Calculated properties

Q: What does r2SCAN+rVV10 give for PaHCl2 (P63/mmc)?
A: The N(EF) with SOC is 0.04 per eV per atom.

Q: What does DFT-r2SCAN give for Rb2Li2ZrO4 (C2/m)?
A: The electron effective mass along [010] is 0.55 m_0, the electron effective mass along the c axis is 0.91 m_0 and the conduction-band effective mass along the bc-plane normal is 9.2 m_0.

Q: What does r2SCAN+rVV10 give for C8H20N14Ni (P-1)?
A: The CBM effective mass is 4.10 m_0.

Task: estimate the DFT-r2SCAN result for the titanium chromium gallium carbide Ti3CrGa2C2 (P3m1).
Answer: average net Bader charge per Ti atom 1.51 e, average net Bader charge per Cr atom 1.00 e, average net Bader charge per Ga atom -0.83 e and average net Bader charge per C atom -1.93 e

Task: estimate the DFT-r2SCAN result for intermetallic Sr2AuSn3 (Cm).
Answer: 5d-projected electron count per Au site in the occupied bands 9.7, occupied Au 5d band center relative to the Fermi level -4.81 eV, 5s-projected electron count per Sn site in the occupied bands 1.6, occupied Sn 5s band center relative to the Fermi level -7.39 eV, 5p-projected electron count per Sn site in the occupied bands 3.1 and occupied Sn 5p band center relative to the Fermi level -2.68 eV

Task: estimate the DFT-r2SCAN result for HfZr2Ni4Si4 (Immm).
Answer: calculated energy band gap 0.00 eV

Q: What does r2SCAN+rVV10 shifted to the HSE06 gap give for CdSnAsP (I212121)?
A: The calculated excess of the optical onset over the energy gap is 0.10 eV, the direct absorption edge (α = 10 μm⁻¹) is 2.03 eV, the coefficient of direct absorption for 589 nm light is 12 per μm and the limiting efficiency of a 0.5-micrometre-thick solar cell based on the direct absorption spectrum is 22.3 %.

Q: What does DFT-r2SCAN give for intermetallic Nb2VFe3 (P63/mmc)?
A: The 4d-projected electron count per Nb site in the occupied bands is 4.4, the occupied Nb 4d band center relative to the Fermi level is -2.11 eV, the 3d-projected electron count per V site in the occupied bands is 4.0, the occupied V 3d band center relative to the Fermi level is -1.81 eV, the 3d-projected electron count per Fe site in the occupied bands is 6.7 and the occupied Fe 3d band center relative to the Fermi level is -2.67 eV.

Task: estimate the DFT-r2SCAN result for MgF2 (Pa-3).
Answer: average net Bader charge per Mg atom 1.80 e and average net Bader charge per F atom -0.90 e

Task: estimate the DFT-r2SCAN result for the lead cerium vanadium oxide PbCeV2O8 (I-4m2).
Answer: density-of-states mass of conduction electrons 47 m_0, effective DOS Nc (T = 300 K) 8e+21 per cm³, splitting between the lowest and second-lowest conduction bands 0.00 eV, mh* 1.3 m_0, mdh* 2.0 m_0 and effective density of states in the valence band at 300 K 6.9e+19 per cm³

Task: estimate the DFT-r2SCAN result for intermetallic La2ScPt4Zn3 (P-4m2).
Answer: 5d-projected electron count per Pt site in the occupied bands 9.1, occupied Pt 5d band center relative to the Fermi level -3.50 eV, 3d-projected electron count per Zn site in the occupied bands 9.9 and occupied Zn 3d band center relative to the Fermi level -7.39 eV

Task: estimate the r2SCAN+rVV10 result for AlGeTe3 (Cmc21).
Answer: cell volume per atom 30.1 Å³ per atom